Computed values

[PBE] BGaP2 (P3m1) (remark: doubtful: it includes the strain energy of another functional's geometry): formation enthalpy = -0.13 eV/atom
[PET-MAD-S 1.6 (machine-learned potential)] AlBN2 (P-4m2): formation enthalpy = -1.15 eV/atom
[PET-OMAD-S (machine-learned potential)] defect chalcopyrite cadmium thiogallate: formation enthalpy = -0.71 eV/atom
[PBEsol] La3NY (Pm-3m): formation enthalpy = -0.53 eV/atom
[PBEsol] AlAsNY (P3m1): formation enthalpy = -1.13 eV/atom
[PBE] magnesium metagermanate (R-3c): formation enthalpy = -1.87 eV/atom [experimental value: MgGeO3 (phase not stated): formation enthalpy -1208.3 kJ/mol (298 K)]
[LDA] CHfTa (P3m1): formation enthalpy = -0.63 eV/atom
[r²SCAN] LaRhGe3 (I4mm): formation enthalpy = -0.80 eV/atom
[r²SCAN] PtCuAl (Imm2) (remark: doubtful: it includes the strain energy of another functional's geometry): formation enthalpy = -0.65 eV/atom
[PBEsol] copper gallium selenide (R-3m): formation enthalpy = -0.19 eV/atom [experimental value: CuGaSe2 (I-42d): formation enthalpy -316.6 kJ/mol]
[r²SCAN] C2MoNbTi (R3m): formation enthalpy = -0.64 eV/atom
[r²SCAN] Al3As2InSb2 (P-4m2): formation enthalpy = -0.36 eV/atom
[PET-OMAD-S (machine-learned potential)] AuCuSn (I4/mmm): formation enthalpy = -0.12 eV/atom
[RPBE] GeSiO4 (I-4) (remark: doubtful: it includes the strain energy of another functional's geometry): formation enthalpy = -1.97 eV/atom
[r²SCAN] Mo3Ta (P4/mmm): formation enthalpy = -0.13 eV/atom
[LAK] A15 CoV3 (remark: doubtful: it includes the strain energy of another functional's geometry): formation enthalpy = -0.05 eV/atom